## the product complex of the gas-phase ligand exchange MoO2Br2 + AlH(CH3)2 → MoH(O)2Br + Al(CH3)2Br, singlet
ωB97X-D3(BJ) results
Mo-Br bond length (bond that breaks during the reaction): 2.57 angstrom
Mayer bond order of the reaction's scissile Mo–Br bond: 0.80
Al-H bond length (bond that breaks during the reaction): 3.99 angstrom
Mayer bond order of the reaction's scissile Al–H bond: 0.00
r(Mo–H) for the bond made in the reaction: 1.68 angstrom
Mayer bond order (MBO) of the Mo–H bond created during the reaction: 0.92

## Au [Fm-3m, #225], free-standing (100) nanofilm (thickness 1.86 nm), 9 atomic layers
r2SCAN results
remark: this method missed its lab check on elements' work functions
work function: 5.11 eV

## cleavage of the Ge–Ge bond in Ge(OH)$_{3}$-GeH$_{3}$ (Ge cluster model) by HF in aqueous solution, 3 further explicit waters, etchant at 1 mol/L, associative path
LC-ωPBE-D3(BJ)/SMD//B3LYP-D4 results
remark: this method missed its lab check; the change with temperature is unreliable; ωB97M-V's barriers for Ge and SiGe are far above those from measured etch rates
log10 k (Eyring, per bond, k in s⁻¹, 80 °C, 1 M etchant): -14.0

## silicon-substituted ZrO$_{2}$ in the antipolar Pbca structure with a dopant cation fraction of 12.5% and plane-by-plane filling of contiguous cation planes normal to the polar cell's b axis, stress-free, Zr28Si4O64 cell
r²SCAN+rVV10 results
unit-cell volume per cation site: 33.03 Å^3

## clean TiN(100), reaction [C4H10O3P]* + Mo(cht)(CO)3 → [C4H10O3P]Mo(cht)(CO)2* + CO (Mo(cht)(CO)3 = tricarbonyl(cycloheptatriene)molybdenum) at a full inhibitor layer of butylphosphonic acid (bound by BuPO3H2 → PC4H10O3* + ½ H2; 5.6 per nm²), less one molecule per cell,, 1.78 nm² cell
rev-vdW-DF2//r²SCAN+rVV10 results
remark: not checked against measurements; a spectator ligand has slipped on or left its metal
adsorbed-product state energy with respect to the isolated reactants: 2.97 eV
reaction energy including product desorption, relative to the separated reactants: 3.01 eV

## a Zn vacancy with added H near the interface of amorphous HfO2 on amorphous InGaZn4O7, 2.2 Å into the amorphous InGaZn4O7 from interface 1
HISS results
remark: one site in one model; a metastable level in HSE06; the passivant doesn't stay bonded at the defect; the defect moves or rebonds away from this site; includes a wider rearrangement of the stack; the same calculation in HSE06 missed its lab check
+2/+1 trap level above the valence band edge of amorphous InGaZn$_{4}$O$_{7}$: 1.95 eV

## wurtzite Al$_{0.67}$Sc$_{0.33}$N with 16.7% La on the cation sublattice, stress-free, one quasi-random Al24Sc16La8N48 cell
LDA results
static dielectric constant in the c-plane, strain-clamped: 14.16
static relative permittivity ε$_{r}$ along c at constant strain: 17.49

## Zn/Zr co-substituted wurtzite GaN with cation-site fractions of 8.33% Zn and 8.33% Zr, stress-free, one quasi-random Ga40Zn4Zr4N48 cell
HSE06 results
remark: not checked against measurements
a-axis lattice parameter: 3.232 angstrom
lattice parameter c: 5.197 angstrom